1. (311) Cu3Au-type TaIr₃ surface, film 5.9 angstroms in thickness: r2SCAN meta-GGA calculated E_gap 0.0 eV
2. La₃GeN, film with its surfaces parallel to the (100) planes, thickness: approx. 10 Å, indexing: ordered cell: HSE06 hybrid DFT calculated E_gap 0.0 eV
3. (112̄0) LaAuAs surface (No. 194), film 6.6 angstroms in thickness: HSE06 hybrid DFT calculated E_gap 0.0 eV
4. Zr₂TiRh₃ (No. 71): r2SCAN meta-GGA calculated E_gap 0.0 eV
5. CuGe2As3 (Imm2), (010) surface, 11.8 Å film: HSE06 hybrid DFT calculated E_gap 0.0 eV
6. CdNb2O6 (Amm2): HSE06 hybrid DFT calculated E_gap 4.7 eV
7. Ag3PSe4 (Pmn21), (100) surface, 11.8 Å film: HLE17 calculated E_gap 1.4 eV
8. (110) Nb₂CN surface (No. 36), film 12.4 angstroms in thickness: r²SCAN+SOC calculated E_gap 0.0 eV